DFT results

r2SCAN+rVV10 predicts that BaSrS$_4$ (P4/nbm) has a crystallographic density D$_x$ of 3.85 g/cm3, an E$_{compound}$ − E$_{competing}$ phases of 51 meV per atom and a cohesive energy of 4.41 eV atom⁻¹.
r2SCAN+rVV10 gives Ge$_2$RuI$_6$ (C2/m) a crystallographic density D$_x$ of 5.54 g/cm3, an E$_{compound}$ − E$_{competing}$ phases of 45 meV per atom and a cohesive energy of 2.85 eV atom⁻¹.
r2SCAN meta-GGA predicts that GdMg$_7$ (Fm$\bar{3}$m) has a crystallographic density D$_x$ of 2.77 g/cm3, an E$_{compound}$ − E$_{competing}$ phases of 59 meV per atom, a cohesive energy of 1.99 eV atom⁻¹ and a DOS at E$_F$ of 0.32 per eV per atom.
r2SCAN meta-GGA predicts that TmZnAsS (R$\bar{3}$m) has a crystallographic density D$_x$ of 6.66 g/cm3.
r2SCAN+rVV10 predicts that Li$_2$Nb$_3$Tc$_3$Te$_6$ (P$\bar{6}$) has a crystallographic density D$_x$ of 6.83 g/cm3 and a cohesive energy of 4.71 eV atom⁻¹.
r2SCAN meta-GGA gives Pa$_2$Mo$_2$O$_{11}$ (Cmm2) a crystallographic density D$_x$ of 4.71 g/cm3 and a cohesive energy of 6.54 eV atom⁻¹.
r2SCAN meta-GGA predicts that Cs$_3$SrF$_5$ (Amm2) has a crystallographic density D$_x$ of 4.23 g/cm3, an E$_{compound}$ − E$_{competing}$ phases of 32 meV per atom and a cohesive energy of 4.20 eV atom⁻¹.
r2SCAN+U gives LiCa$_4$MnOs$_2$O$_{12}$ (P2$_1$/c) a crystallographic density D$_x$ of 5.83 g/cm3 and an E$_{compound}$ − E$_{competing}$ phases of -3 meV per atom.
GGA-PBE gives Nb$_5$Rh (P6$_3$/mmc) a crystallographic density D$_x$ of 8.69 g/cm3, an E$_{compound}$ − E$_{competing}$ phases of 176 meV per atom, a cohesive energy of 6.80 eV atom⁻¹ and a DOS at E$_F$ of 1.07 per eV per atom.
r2SCAN+U gives Li4TiV3O8 (C2/m) a crystallographic density D$_x$ of 4.10 g/cm3 and an E$_{compound}$ − E$_{competing}$ phases of 3 meV per atom.
r2SCAN+rVV10 gives Ni$_5$V$_2$O$_{10}$F$_2$ (C2) a crystallographic density D$_x$ of 4.90 g/cm3, an E$_{compound}$ − E$_{competing}$ phases of 44 meV per atom and a cohesive energy of 5.24 eV atom⁻¹.
GGA-PBE gives inverse perovskite LiBaH$_3$ a crystallographic density D$_x$ of 3.82 g/cm3, an E$_{compound}$ − E$_{competing}$ phases of -54 meV per atom and a cohesive energy of 2.59 eV atom⁻¹. Experimentally, it has a density of 3.756 g/cm³ (perovskite, X-ray powder diffraction).
r2SCAN+rVV10 predicts that As2O3 (Fdd2) has a crystallographic density D$_x$ of 4.11 g/cm3, an E$_{compound}$ − E$_{competing}$ phases of 35 meV per atom and a cohesive energy of 4.20 eV atom⁻¹. In the lab, As2O3 (arsenolite, Fd-3m) shows a density of 3.865 g/cm³ (X-ray density). In the lab, As2O3 (arsenolite, Fd-3m) shows a cohesive energy of 4.1007 eV per atom (0 K).
r2SCAN meta-GGA predicts that half-Heusler TaIrGe has a crystallographic density D$_x$ of 13.82 g/cm3 and a cohesive energy of 7.02 eV atom⁻¹.
r2SCAN+U gives Cs$_3$Co$_2$Fe$_2$O$_8$ (P1) a crystallographic density D$_x$ of 4.40 g/cm3 and an E$_{compound}$ − E$_{competing}$ phases of 41 meV per atom.
GGA-PBE gives LiSb (P2$_1$/c) a crystallographic density D$_x$ of 4.50 g/cm3, an E$_{compound}$ − E$_{competing}$ phases of 49 meV per atom, a cohesive energy of 2.54 eV atom⁻¹ and a DOS at E$_F$ of 0.03 per eV per atom.